Simulation summary

Task: estimate the r²SCAN result for a neutral arsenic-on-phosphorus antisite defect (As_P) (site 2 of 2) in In7P2As4Sb (No. 1) (42-atom cell, chemical potentials of the pure elements).
Answer: formation enthalpy -0.11 eV

Task: estimate the r2SCAN+rVV10 result for a neutral Fe vacancy (site 2 of 2) in LiFeO3 (P1) (30-atom cell, from the pure elements) (remark: not the ground state; doubtful: it includes the strain energy of another functional's geometry).
Answer: formation enthalpy 10.41 eV

Task: estimate the WC result for a neutral palladium vacancy (V_Pd) in Y2PdGa (No. 225) (32-atom cell, chemical potentials of the pure elements).
Answer: formation enthalpy 2.03 eV

Q: What does r²SCAN give for a neutral iridium vacancy (V_Ir) (14-fold site) in Sc2Ir5P2 (No. 123) (36-atom cell, chemical potentials of the pure elements)?
A: The formation enthalpy is 1.74 eV.